First-principles data

An O atom (bonded to 2 In, 1 Ga and 1 Zn; 2.93 Å from the defect) at an O vacancy holding two H (charge 0; as two H on metals; the missing O was bonded to 2 In and 2 Zn; nearest metals In at 2.0 Å, Zn at 2.2 Å, In at 2.3 Å, Zn at 2.5 Å and Zn at 3.5 Å) in amorphous InGaZnO4 of low density (5.53 g/cm³) was studied in LAK on r2SCAN geometries (remark: such values missed their lab check; a learned potential made the glass), where its ¹⁷O C_Q equals -3.92 MHz.